First-principles data

CaMgSn (Pnma, no. 62) by r2SCAN → bulk modulus 44 GPa
Ac3Ni4Rh2B6C3 (I4/mmm) by r2SCAN → bulk modulus 168 GPa
Ra3AcHf2Zr2O12 (Pn-3m) by r2SCAN → bulk modulus 166 GPa
Mg3Zn5Pt4O16 (Cmm2, no. 35) by r2SCAN → bulk modulus 165 GPa